| crystal | system | method | remark | oxygen–hydrogen bond length [angstrom] | oxygen–lanthanum bond length [angstrom] | d(H···A) of the H-bond accepted from O [angstrom] |
|---|---|---|---|---|---|---|
| hydroxylated hexagonal La2O3(0001), with 10.0 OH per nm² | surface O atom (bonded to H and 2 La; accepting an H bond from O; 0.2 Å above the adsorbate-free surface's top heavy atom) beside the adsorbed product of the step O-Ta(NMe2)4* + H2O → O-Ta(NMe2)3(OH)* + HNMe2 (earlier: Ta(NMe2)5 binds at O-H and loses NMe2 as HNMe2), coverage 0.83 per nm² | r²SCAN+rVV10 | one of several forms of this termination; the surface is metastable, as it has a lower form; the product may have lower forms | 0.96 | 2.49 | 2.09 |